trigonally bonded (sp²) a-BN, reaction B-N + H2S → B-SH + H-N of one molecule with one B-N bond, at one 1.41 Å bond picked for a low transition state, with the attacked B bonded to 3 N, and the leaving N to 3 B at angles of 112° and 123° to the bond, with the molecule beside it, before it reacts | r²SCAN+rVV10 (remark: the glass is a bond-switching model) | partial charge of the attacked boron from Bader analysis: 2.27 e | AIM charge on the departing nitrogen atom: -2.28 e | QTAIM charge of the molecule's S atom: 0.06 e | Bader charge on the transferred H atom: -0.06 e